With r²SCAN, we obtain for C at the Rh(111)/α-quartz SiO2(0001) coincidence interface with O-terminated SiO2 (site of lowest segregation energy, one solute atom per 0.81 nm², near-coincidence match of 13:4 surface cells, in-plane rotation 13.9°, misfit accommodated by straining SiO2 -1.5% and -1.5%) (remark: an idealized interface, with no sites tried inside the SiO2) a r_min(C–O) measured from the solute of 1.29 Å, a Bader charge of the C solute of 0.46 e and a carbon solute atomic volume from Voronoi analysis of 9.0 Å3.